DFT results

Formula & Case & Functional & Remark & Lattice constant along the metal-oxygen chain axis [Å] & Lattice constant along the halogen-bridged axis [Å] & Thickness between its outer atomic planes [Å] & Metal dimerization (long minus short metal-metal distance across the halogen bridges) [Å] & In-plane 2D polarization [pC/m] & Effective charge of a metal atom over its polar displacement [e] \\
\hline
an NbOI2-type monolayer of NbOBr2 & at -2% strain along the halogen-bridged axis with the other axis held, relaxed from a polar start & GGA-PBEsol & not checked against measurements & 3.864 & 6.826 & 4.19 & 0.905 & 126 & 10.2 \\
NbOI2-structured NbOI2 in the monolayer limit & ε_biaxial = +2%, optimised from a polar initial guess & r²SCAN & not checked against measurements & 3.994 & 7.701 & 4.54 & 1.299 & 181 & 8.6 \\
single-layer NbOCl2 with the NbOI2-type structure & ε_biaxial = +4%, optimised from a polar initial guess & GGA-PBEsol & not checked against measurements & 4.023 & 6.916 & 3.79 & 0.888 & 231 & 8.6 \\